Computed values

| Formula | Case | Theory | Remark | Quadrupole coupling C_Q of ⁶⁷Zn [MHz] | Field-gradient asymmetry η |
|---|---|---|---|---|---|
| a-InGaZnO4 model prepared by cooling at 3 K/ps | Zn atom (neighbours O at 1.93, 2.01 and 2.11 Å; H at 1.78 Å; nearest metal Ga at 2.79 Å; 1.66 Å from the defect) at an O vacancy holding one H (charge -1; as H on metal; the missing O was bonded to 2 In, 1 Ga and 1 Zn; nearest metals Zn at 1.7 Å, Ga at 1.7 Å, In at 2.0 Å, In at 2.3 Å and Zn at 3.2 Å) | LAK on r2SCAN geometries | such values missed their lab check; a learned potential made the glass; it may ionize in a larger cell; metals trap two of the electrons, and in HSE06 such forms are almost never as stable as charge +1 | 16.6 | 0.66 |